DFT results

| compound | symmetry | system | experimental value | functional | result |
|---|---|---|---|---|---|
| Lu₂Cu₂In intermetallic | P4/mbm, no. 127 | - | - | r2SCAN | density 9.94 g cm⁻³; energy above the convex hull of competing phases -40 meV atom⁻¹; crystal binding energy relative to isolated atoms 4.18 eV atom⁻¹; DOS(E_F) 0.68 per eV per atom |
| PtGeSb | P2/m | - | - | r2SCAN | density 10.14 g cm⁻³; energy above the convex hull of competing phases 96 meV atom⁻¹; crystal binding energy relative to isolated atoms 4.41 eV atom⁻¹; DOS(E_F) 0.38 per eV per atom |
| NbW₄ intermetallic | R-3m, no. 166 | - | - | r2SCAN | density 16.93 g cm⁻³; energy above the convex hull of competing phases 2 meV atom⁻¹; crystal binding energy relative to isolated atoms 7.71 eV atom⁻¹; DOS(E_F) 0.37 per eV per atom |
| CuMg₂₆Se₂₇ (copper magnesium selenide) | Fm-3m, no. 225 | - | - | B3LYP | density 4.13 g cm⁻³; energy above the convex hull of competing phases 144 meV atom⁻¹ |
| sulfur(VI) oxide (SO₃) | P2₁/c, no. 14 | - | density = 2.42 g/cm³ (asbestos-like form); SO3 (phase not stated): cohesive energy = 1480.8 kJ/mol (enthalpy of atomisation at 298 K) | r²SCAN+rVV10 | density 2.62 g cm⁻³; energy above the convex hull of competing phases -205 meV atom⁻¹; crystal binding energy relative to isolated atoms 4.07 eV atom⁻¹ |
| boron diselenide (BSe₂) | P2₁, no. 4 | NSP calculation | - | r²SCAN+rVV10 | density 3.80 g cm⁻³; crystal binding energy relative to isolated atoms 4.06 eV atom⁻¹ |
| NbVO₅ (niobium vanadium oxide) | P4/nmm, no. 129 | - | - | r2SCAN | density 3.96 g cm⁻³; energy above the convex hull of competing phases 8 meV atom⁻¹; crystal binding energy relative to isolated atoms 6.33 eV atom⁻¹ |
| CaCu4Al2 | I4/mmm | - | - | r2SCAN | density 5.56 g cm⁻³; energy above the convex hull of competing phases 30 meV atom⁻¹; crystal binding energy relative to isolated atoms 3.80 eV atom⁻¹; DOS(E_F) 0.30 per eV per atom |